Computed values

Crystal	Symmetry	Method	Remark	Result
CaMnNiAs2	I-4m2, tetragonal	r²SCAN	-	magnetic ordering temperature in the mean-field approximation 325 K; Weiss constant θ 325 K; bandwidth of spin-wave excitations 89 meV
K4Cu3Br10	I4/mmm, tetragonal	r²SCAN	-	magnetic ordering temperature in the mean-field approximation 30 K; Weiss constant θ 7.1 K
Sr3Nb2MoO9	P-3m1, trigonal	r²SCAN	-	magnetic ordering temperature in the mean-field approximation 336 K; Weiss constant θ 335 K
Ga3V8Mo4S24	P1, triclinic	r²SCAN	-	magnetic ordering temperature in the mean-field approximation 789 K; Weiss constant θ 365 K
Ti6AgIn5	Cmmm	r²SCAN	-	magnetic ordering temperature in the mean-field approximation 429 K; Weiss constant θ 198 K; smallest spin wave velocity 25 km s⁻¹
V2Te9	C2/c, monoclinic	r²SCAN	-	magnetic ordering temperature in the mean-field approximation 380 K; bandwidth of spin-wave excitations 115 meV
Sr4Mn3Ge3O15	P6_3/m, hexagonal	r²SCAN	-	magnetic ordering temperature in the mean-field approximation 261 K; Weiss constant θ 261 K; bandwidth of spin-wave excitations 72 meV; spin-wave stiffness 117 meV Å²; Aex 1.5 pJ/m
Y3TcO7	C222_1, orthorhombic	r²SCAN	-	magnetic ordering temperature in the mean-field approximation 94 K; Weiss constant θ -78 K; bandwidth of spin-wave excitations 28 meV; spin-wave velocity vsw (maximum) 14 km s⁻¹
Na3Ni2OsO6	C2/m, monoclinic	r²SCAN	-	magnetic ordering temperature in the mean-field approximation 144 K; Weiss constant θ -274 K
Sr2MnTiO5	Ima2, orthorhombic	r²SCAN	-	magnetic ordering temperature in the mean-field approximation 204 K; bandwidth of spin-wave excitations 19 meV; spin-wave velocity vsw (maximum) 7.6 km s⁻¹
V2PtN	P63/mmc	r²SCAN	The state that began with all its spins parallel has lost its moments, and lies 1.5 meV per spin above this order in r2SCAN, which is far less than parallel spins do in the model. So its spins don't follow the model, and none of these values can be relied on	magnetic ordering temperature in the mean-field approximation 157 K; Weiss constant θ -437 K; spin-wave velocity vsw (maximum) 44 km s⁻¹
Sr4Ca4Mn7TiO24	Cm, monoclinic	r²SCAN	-	magnetic ordering temperature in the mean-field approximation 160 K; Weiss constant θ -252 K
Ca2CuRuO6	C2, monoclinic	r²SCAN	-	magnetic ordering temperature in the mean-field approximation 237 K; Weiss constant θ -187 K; spin-wave stiffness 814 meV Å²; Aex 2.9 pJ/m
YZrIrO6	P-31c	r²SCAN	-	magnetic ordering temperature in the mean-field approximation 96 K; Weiss constant θ 0.17 K
Fe6O7F5	Pm	r²SCAN	-	magnetic ordering temperature in the mean-field approximation 875 K
CuInTi4Se8	R3m, rhombohedral	r²SCAN	-	magnetic ordering temperature in the mean-field approximation 601 K; Weiss constant θ 437 K; bandwidth of spin-wave excitations 502 meV; spin-wave velocity vsw (maximum) 4.4 km s⁻¹